DFT results

| formula | symmetry | functional | remark | enthalpy of formation [eV/atom] |
|---|---|---|---|---|
| TaWN2 | P-6m2 | PET-OMat-S (machine-learned potential) | - | -0.69 |
| HfTaW2Si4 | Pmmm | PET-MAD-S 1.6 (machine-learned potential) | - | -0.03 |
| Mg3RhFeO6 | C2/c | PBE+U | - | -2.10 |
| Au4Ga4S3Se5 | P3m1 | optB86b-vdW | doubtful: it includes the strain energy of another functional's geometry | -0.11 |
| Lu2Bi2AsCl | P3m1 | PET-MAD-S 1.6 (machine-learned potential) | doubtful: it includes the strain energy of another functional's geometry | -0.72 |
| WMo7N8 | P3m1 | PBE | - | -0.41 |
| Mg2HfSiO6 | R3 | r2SCAN+D3(BJ) | - | -3.19 |
| SnSiC2 | R3m | optB88-vdW | - | 0.40 |
| VSnSe4 | P2/m | r2SCAN | doubtful: it includes the strain energy of another functional's geometry | -0.54 |
| TiSiO4 | Cmmm | MACE-MPA-0 (machine-learned potential) | - | -2.94 |
| TaW2Mo | Pmmm | PBEsol | - | -0.11 |
| ReMoS2Se2 | R3m | PBE+D3(BJ) | - | -0.53 |
| TaW3Si8 | Immm | PBE | - | -0.35 |
| ZnCd3S4 | Cm | PBEsol | - | -0.67 |
| YScSi2O7 | C2 | SevenNet-0 (machine-learned potential) | - | -3.24 |
| Hf5S2Se8 | P-3m1 | PBE+D3(BJ) | - | -1.41 |
| GaAl2As2Sb | P3m1 | r2SCAN | - | -0.41 |
| Na6SiWO8 | P2 | r2SCAN | doubtful: it includes the strain energy of another functional's geometry | -2.21 |
| Mg2TiGeS6 | R3 | MACE-MPA-0 (machine-learned potential) | - | -0.93 |
| Sc3Ta2N3O4 | I-4m2 | r2SCAN | - | -2.20 |
| MoGeO4 | Cmmm | PBE | doubtful: it includes the strain energy of another functional's geometry | -1.64 |
| Ta5Mo3 | R32 | PET-OMat-S (machine-learned potential) | - | -0.02 |
| Pb2SSe | Pmn21 | rev-vdW-DF2 | - | -0.61 |
| Ba3HfO5 | I4/mcm | PBE | - | -2.87 |
| GeSiCSn | P3m1 | PBE | doubtful: it includes the strain energy of another functional's geometry | 0.51 |
| NaAuTe | P63/mmc | PET-OMat-S (machine-learned potential) | - | -0.54 |
| NbRu2Ti | Fm-3m | PBEsol | - | -0.46 |
| BaGdSi4N7 | P63mc | PBE+U | - | -1.42 |
| Si4C3 | R-3m | AM05 | - | 0.44 |
| CoPdGeSi | Pmn21 | r2SCAN | doubtful: it includes the strain energy of another functional's geometry | -0.31 |
| Hf2NbMoSi4 | Pmmm | PET-OMAD-S (machine-learned potential) | - | -0.36 |
| TaSiGe | F222 | MACE-MPA-0 (machine-learned potential) | - | -0.32 |